Task: estimate the r²SCAN+rVV10 result for NbMoSi2C4 (No. 156) (P3m1 site ordering, fraction of unlike pairs = 30%) (remark: doubtful: the average over energy may be far from the value at the Fermi level itself, and can even change the other way).
Answer: DOS near EF (about ±0.4 eV) 0.417 states/eV per atom

Q: What does r²SCAN+rVV10 give for NbRu5CoAl5 (No. 119) (at p = 3 GPa)?
A: The DOS near EF (about ±0.4 eV) is 0.517 states/eV per atom.

Task: estimate the GGA-PBEsol result for Sc4SiPS2 (No. 66).
Answer: DOS near EF (about ±0.4 eV) 0.264 states/eV per atom and relative energy vs. I-4m2 ordering 2.752 meV atom⁻¹

Task: estimate the MVS result for Sc3Ti3FeBiSb (No. 189).
Answer: DOS near EF (about ±0.4 eV) 0.592 states/eV per atom, spin polarization ratio near the Fermi energy 43.49 % and largest local spin magnetic moment μ_spin 2.462 μ_B

Q: What does GGA-PBEsol give for Sn2Cd6Se6TeS (No. 44)?
A: The DOS near EF (about ±0.4 eV) is 0.154 states/eV per atom.

Task: estimate the DFT-LDA result for Mn2Au10AlIn (No. 139) (NSP calculation).
Answer: DOS near EF (about ±0.4 eV) 1.341 states/eV per atom

Q: What does r2SCAN meta-GGA give for La4PtSeS2 (No. 65)?
A: The DOS near EF (about ±0.4 eV) is 0.657 states/eV per atom and the relative energy vs. P2/m ordering is -6.405 meV atom⁻¹.

Q: What does rev-vdW-DF2 give for Zr2WReS8 (No. 25) (applied [100]–[001] shear of +1.5%)?
A: The DOS near EF (about ±0.4 eV) is 0.434 states/eV per atom, the strain energy is 0.580 meV atom⁻¹ and the shear stress component is 0.624 GPa.

Task: estimate the HSE06 hybrid DFT result for Ru4PtNi (No. 6) (Amm2 ordered phase).
Answer: DOS near EF (about ±0.4 eV) 0.828 states/eV per atom

Q: What does GGA-PBEsol give for In8As3Sb5 (No. 21) (uniaxially strained by -1.6% along [100])?
A: The DOS near EF (about ±0.4 eV) is 0.427 states/eV per atom and the σ_uniaxial (tensile > 0) is -0.950 GPa.

Q: What does OFR2 give for FeCo2Ni2Pt (No. 8)?
A: The DOS near EF (about ±0.4 eV) is 0.941 states/eV per atom, the spin polarization ratio near the Fermi energy is -58.12 % and the largest local spin magnetic moment μ_spin is 2.904 μ_B.

Q: What does r²SCAN+rVV10 give for Fe10CoPd (No. 12)?
A: The DOS near EF (about ±0.4 eV) is 0.534 states/eV per atom, the spin polarization ratio near the Fermi energy is -51.75 % and the largest local spin magnetic moment μ_spin is 3.020 μ_B.

Task: estimate the GGA-PBEsol result for Pd12In2AlGa (No. 139) (at the lattice parameters of Ni12In2AlGa).
Answer: DOS near EF (about ±0.4 eV) 0.590 states/eV per atom

Task: estimate the vdW-DF2 result for Pb3Hg3S2Te4 (No. 99).
Answer: DOS near EF (about ±0.4 eV) 0.457 states/eV per atom

Task: estimate the DFT-LDA result for ScAgZn4 (No. 186).
Answer: DOS near EF (about ±0.4 eV) 0.525 states/eV per atom

Task: estimate the GGA-PBEsol result for GaB2As3 (No. 186) (-1% (0001) biaxial strain).
Answer: DOS near EF (about ±0.4 eV) 0.124 states/eV per atom, strain energy 2.580 meV atom⁻¹ and mean in-plane stress σ∥ (positive = tensile) -2.517 GPa

Task: estimate the r2SCAN meta-GGA result for Pd4Al3Ga3 (No. 6) (Pm site ordering, fraction of unlike pairs = 50%).
Answer: DOS near EF (about ±0.4 eV) 0.242 states/eV per atom and relative energy vs. P2/c ordering 1.815 meV atom⁻¹

Q: What does r2SCAN meta-GGA give for La6BiSe8 (No. 225)?
A: The DOS near EF (about ±0.4 eV) is 0.547 states/eV per atom.

Task: estimate the r2SCAN meta-GGA result for PtRhNiAl3 (No. 47).
Answer: DOS near EF (about ±0.4 eV) 0.366 states/eV per atom and relative energy vs. I4/mmm ordering 3.735 meV atom⁻¹

Task: estimate the vdW-DF-C09 result for manganese silicon nitride (MnSiN2) (No. 166) (at the lattice parameters of MnCN2).
Answer: DOS near EF (about ±0.4 eV) 0.418 states/eV per atom and largest local spin magnetic moment μ_spin 2.979 μ_B

Task: estimate the HSE06 hybrid DFT result for MnCo2Ni9 (P4/mmm) (at 4 GPa) (remark: doubtful).
Answer: DOS near EF (about ±0.4 eV) 0.307 states/eV per atom

Q: What does HSE06 hybrid DFT give for CaCu2O3 (No. 59) (uniaxially strained by -3% along [100])?
A: The DOS near EF (about ±0.4 eV) is 0.200 states/eV per atom, the strain energy is 6.027 meV atom⁻¹ and the σ_uniaxial (tensile > 0) is -5.014 GPa.

Task: estimate the DFT-LDA result for Hf3NbO8 (No. 115) (-1.5% (001) biaxial strain) (remark: doubtful: the average over energy may be far from the value at the Fermi level itself, and can even change the other way).
Answer: DOS near EF (about ±0.4 eV) 0.309 states/eV per atom

Task: estimate the r2SCAN meta-GGA result for Ag2P2Se7 (C2/m).
Answer: DOS near EF (about ±0.4 eV) 0.724 states/eV per atom